Calculated properties

Compound, Case, Theory, Remark, Result
V_O + 2H defect close to the orthorhombic Hf₀.₅Zr₀.₅O₂(100)/amorphous SiO₂ interface, at a depth of 1.9 Å in amorphous SiO₂ from interface 1, DFT-r2SCAN, one site in one model; the passivant doesn't stay bonded at the defect; the defect moves or rebonds away from this site; the same calculation in HSE06 missed its lab check, ε(+4/+2) − E_VBM (orthorhombic Hf₀.₅Zr₀.₅O₂) 1.03 eV
O vacancy close to the o-Hf₀.₅Zr₀.₅O₂(100)/a-Al₂O₃ heterointerface, "site 5.9 Å inside orthorhombic Hf₀.₅Zr₀.₅O₂, counted from interface 1, coordinated to 1 Hf and 2 Zr", TASK, one site in one model; a metastable level in HSE06; the defect moves or rebonds away from this site; the same calculation in HSE06 missed its lab check, ε(+2/+1) − E_VBM (orthorhombic Hf₀.₅Zr₀.₅O₂) 4.67 eV